We ran EAM (force field) on the (11-20) surface of hexagonal AgAl (P-6m2, #187) (film thickness 5.9 Å) and found that its surface energy is 1.1 J m-2. When the (010) surface of monoclinic ordered TiSi0.5Ge0.5 (P2_1/m, #11) (film thickness 5.4 Å) is calculated with GGA-PBEsol, the surface energy is 1.9 J m-2. When the (11-20) surface of CdHgTe2 (P3m1) (9.4 Å film) is calculated with GGA-PBE, the surface energy is 0.1 J m-2. When the (101) surface of L10 PdPt (P4/mmm) (13.5 Å film) is calculated with EAM (force field), the surface energy is 1.9 J m-2. When the (110) surface of orthorhombic MnCoNi2 (Pmmm, #47) (film thickness 4.1 Å) is calculated with PET-OMat-S (machine-learned potential) (remark: not the ground state), the surface energy is 1.9 J m-2. We ran SevenNet-0 (machine-learned potential) on the (100) surface of orthorhombic TaRuO4 (Cmmm, #65) (film thickness 12.8 Å) and found that its surface energy is 1.2 J m-2. When the (110) surface of orthorhombic TiVGe2Si2 (F222, #22) (film thickness 4.2 Å) is calculated with PET-MAD-S 1.6 (machine-learned potential), the surface energy is 1.3 J m-2. We ran GGA-PBEsol on the (100) surface of orthorhombic ZrPtSi2 (Pmn2_1, #31) (film thickness 4.1 Å) and found that its surface energy is 1.5 J m-2. When the (001) surface of tetragonal YSc4N5 (I4/m, #87) (film thickness 9.1 Å) is calculated with r2SCAN meta-GGA, the surface energy is 1.2 J m-2. When the (110) surface of beta-cristobalite SiO2 (I-42d, #122) (film thickness 8.8 Å) is calculated with RPBE+D3 (remark: doubtful: it includes the strain energy of another functional's geometry), the surface energy is 1.9 J m-2. Measurements on SiO2 (phase not stated) find a mean surface energy of 0.3 J/m². When the (110) surface of cubic Li2AgGe (Fm-3m, #225) (film thickness 8.7 Å) is calculated with PET-OMat-S (machine-learned potential), the surface energy is 0.6 J m-2. We ran MACE-MPA-0 (machine-learned potential) on the (10-10) surface of WN (P63mc) (10.0 Å film) and found that its surface energy is 1.8 J m-2.